{"formula": "pyrite-type GeN2", "case": "N 1s photoelectron line", "xc": "HSE06", "binding energy from the valence band top [eV]": 397.24}
{"formula": "SbAsS3", "sg": "#62", "case": "valence-band holes", "xc": "HSE06 + spin-orbit coupling", "highest power factor over relaxation time (300 K) [×10¹⁰ W/(m K² s)]": 16, "highest power factor over relaxation time (600 K) [×10¹⁰ W/(m K² s)]": 30, "highest power factor over relaxation time (900 K) [×10¹⁰ W/(m K² s)]": 39}